orthorhombic Sr2PtZn7 in No. 21 by r2SCAN+rVV10 (remark: doubtful) → N(E) within ~0.4 eV of E_F 0.419 states/eV per atom
orthorhombic ZrTiGe in No. 46 by rMS-RPBEl (remark: doubtful: it includes the strain energy of another functional's geometry) → E_form -0.7 eV atom⁻¹
trigonal Ga4NP2As in No. 156, (11-20) slab, 5.6-Å-thick slab by LDA → electron affinity (EA) 4.6 eV
monoclinic TaWSi4 in No. 12, Sb_Si defect (next to 5 Si, 4 Ta and 1 W), 1 out of 24 by HSE06 → substitution energy 1.6 eV
tetragonal Th2NSbO in No. 119 by PBEsol → B_0 105 GPa
tetragonal HgZnS2 in No. 115 by vdW-DF3-opt1 → calculated largest E_g near the Fermi energy 0.367 eV, calculated gap between the highest occupied and lowest unoccupied levels 0.367 eV
hexagonal Y4InSnC2 in No. 187 by LDA → N(E) within ~0.4 eV of E_F 0.585 states/eV per atom
trigonal SrMg3Cu8 in No. 156 by BLYP → N(E) within ~0.4 eV of E_F 0.349 states/eV per atom
2H-TaS2 in P63/mmc, Pb substituting for Ta, 1 in 8 by r2SCAN (remark: doubtful: it includes the strain energy of another functional's geometry) → substitution energy 5.2 eV
melilite-type K2CoV2O7 by LDA → maximum site-projected spin moment 2.557 μ_B
CaRu2CP in Cmcm, (100) surface, 7.5 Å film by mBEEF (remark: doubtful: it includes the strain energy of another functional's geometry) → γ_surf 1.7 J/m2
monoclinic AgSeO3 in No. 11, atomically thin sheet, 1-layer by LDA → work function 6.2 eV
tetragonal Pb2CdS2Se in No. 139, Al_Pb defect, 1 out of 10 by BEEF-vdW → N(E) within ~0.4 eV of E_F 0.169 states/eV per atom
tetragonal Ag2SiAs2 in No. 122, (110) slab, 14.4-Å-thick slab by vdW-DF3-opt2 (remark: doubtful: it includes the strain energy of another functional's geometry) → γ_surf 0.6 J/m2
tetragonal Ti5Rh4Pd in No. 123 by HISS → N(E) within ~0.2 eV of E_F 0.578 states/eV per atom
HfNbInC in P-3m1 by BEEF-vdW → N(E) within ~0.4 eV of E_F 0.351 states/eV per atom
tetragonal Mn2CoNi in No. 119 by PBEsol (remark: doubtful) → N(E) within ~0.2 eV of E_F 0.963 states/eV per atom, average Fermi velocity 2.135 10⁵ m/s, DOS spin polarization near E_F -20.46 %, G_Hill 127.1 GPa, VRH-averaged elastic modulus E 312.8 GPa, elastic tensor component C11 309.4 GPa
tetragonal Co4Pt5Zn in No. 123, (110) slab, 5.7-Å-thick slab by PBEsol (remark: doubtful) → DOS spin polarization near E_F -60.74 %
cubic RhNi7 in No. 225 by PBEsol → lattice parameter along the a axis 7.036 Å
orthorhombic Si4Ge3Sn in No. 25, Ge_Sn⁰ defect, 32-atom simulation cell, with respect to the elemental phases by optB86b-vdW (remark: doubtful: it includes the strain energy of another functional's geometry) → E_f -0.5 eV
tetragonal Sr2RuCoSi2 in No. 115 by r2SCAN-L → V/N 24 A^3/atom
monoclinic Ga2Al6As5Sb3 in No. 8, Sb_As⁰ defect (site 3 of 5), 48-atom simulation cell, with respect to the elemental phases by PET-MAD-S 1.6 (machine-learned potential) → E_f 0.7 eV
triclinic Ta2Mo2C3 in No. 2, V_Mo⁰ defect, 28-atom simulation cell, with respect to the elemental phases by r2SCAN → E_f 2.5 eV
MgPt4Pd4 in I4/mmm by MACE-MPA-0 (machine-learned potential) (remark: without LO-TO splitting) → top zone-centre optical mode 261 cm⁻¹